Simulation summary

When K₃UI₂Br₆ in C2/m, no. 12 is calculated with HSE06, the size of the largest magnetic moment inside any uranium atomic sphere is 1.20 Bohr magnetons.